Computed values

V2Rh5Pt [Amm2] / DFT-r2SCAN / V–Rh nearest-neighbor distance 2.64 Å / V–Pt nearest-neighbor distance 2.67 Å
Pa2O4Te [R-3m] / DFT-r2SCAN / Pa–O nearest-neighbor distance 2.20 Å / O–Te nearest-neighbor distance 3.25 Å
RbBe2RhF8 [R-3m] / DFT-r2SCAN / Be–F nearest-neighbor distance 1.47 Å / Rh–F nearest-neighbor distance 1.97 Å / Rb–F nearest-neighbor distance 3.07 Å
CmIrH6 [R-3m] / DFT-r2SCAN / Ir–H nearest-neighbor distance 1.65 Å / nearest-neighbour distance d(Cm–H) 2.50 Å
ScPtGaGe [C2/m] / DFT-r2SCAN / minimum Ge–Ge interatomic distance 2.51 Å / Pt–Ga nearest-neighbor distance 2.57 Å / Sc–Pt nearest-neighbor distance 2.80 Å
RaSe3 [P-421m] / r²SCAN+rVV10 / minimum Se–Se interatomic distance 2.38 Å / Ra–Se nearest-neighbor distance 3.43 Å
Zr6Ti12O [R-3m] / DFT-r2SCAN / Ti–O nearest-neighbor distance 2.09 Å / minimum Ti–Ti interatomic distance 2.84 Å / Zr–Ti nearest-neighbor distance 2.97 Å
Ca5Ag2Au2 [Cmce] / DFT-r2SCAN / minimum Au–Au interatomic distance 2.87 Å / Ca–Au nearest-neighbor distance 3.09 Å / Ca–Ag nearest-neighbor distance 3.12 Å
SrZnSi2 [Cmcm] / DFT-r2SCAN / minimum Si–Si interatomic distance 2.40 Å / Zn–Si nearest-neighbor distance 2.44 Å / Sr–Si nearest-neighbor distance 3.26 Å
La3NiAl4 [Pmmn] / DFT-r2SCAN / Ni–Al nearest-neighbor distance 2.55 Å / La–Ni nearest-neighbor distance 2.69 Å
NdP5O14 [Pmna] / DFT-r2SCAN / P–O nearest-neighbor distance 1.46 Å / Nd–O nearest-neighbor distance 2.41 Å
CuZnMnSnSe4 [I-4] / r²SCAN+rVV10 / Cu–Se nearest-neighbor distance 2.40 Å / Zn–Se nearest-neighbor distance 2.46 Å / Mn–Se nearest-neighbor distance 2.52 Å / Sn–Se nearest-neighbor distance 2.71 Å
Ta5Ru6Rh [Immm] / DFT-r2SCAN / Ta–Ru nearest-neighbor distance 2.60 Å / Ta–Rh nearest-neighbor distance 2.77 Å
C16H20N2O8 [P-1] / r²SCAN+rVV10 / H–O nearest-neighbor distance 0.97 Å / C–H nearest-neighbor distance 1.08 Å / C–N nearest-neighbor distance 1.30 Å / C–O nearest-neighbor distance 1.35 Å / minimum C–C interatomic distance 1.38 Å
TlPbSbBr6 [P-31c] / r²SCAN+rVV10 / Sb–Br nearest-neighbor distance 2.82 Å / Pb–Br nearest-neighbor distance 3.02 Å / Tl–Br nearest-neighbor distance 3.25 Å
Pd3CrTe8 [C2/m] / r²SCAN+rVV10 / Cr–Te nearest-neighbor distance 2.69 Å / Pd–Te nearest-neighbor distance 2.69 Å
Hf2Nb3Si4 [P2_1/c] / DFT-r2SCAN / minimum Si–Si interatomic distance 2.41 Å / Nb–Si nearest-neighbor distance 2.54 Å / Hf–Si nearest-neighbor distance 2.72 Å
Ba12Sr3Mg [P4/mmm] / DFT-r2SCAN / minimum Ba–Ba interatomic distance 4.14 Å / Ba–Mg nearest-neighbor distance 4.14 Å / Ba–Sr nearest-neighbor distance 4.34 Å
LaRhSbO6 [P312] / DFT-r2SCAN / Sb–O nearest-neighbor distance 1.99 Å / Rh–O nearest-neighbor distance 2.00 Å / La–O nearest-neighbor distance 2.45 Å
Ti6IrN4 [Cmcm] / DFT-r2SCAN / Ti–N nearest-neighbor distance 2.03 Å / Ti–Ir nearest-neighbor distance 2.49 Å
Cs2Ac2HfSe6 [C2/m] / r²SCAN+rVV10 / Hf–Se nearest-neighbor distance 2.71 Å / Ac–Se nearest-neighbor distance 3.09 Å / Cs–Se nearest-neighbor distance 3.58 Å
NdNiIn4 [Cmcm] / DFT-r2SCAN / Ni–In nearest-neighbor distance 2.53 Å / minimum In–In interatomic distance 2.91 Å / Nd–In nearest-neighbor distance 3.23 Å
Y3Co2Al3 [Pnma] / DFT-r2SCAN / Co–Al nearest-neighbor distance 2.43 Å / Y–Co nearest-neighbor distance 2.85 Å
Zr3GaN [Cmcm] / DFT-r2SCAN / Zr–N nearest-neighbor distance 2.27 Å / Zr–Ga nearest-neighbor distance 2.81 Å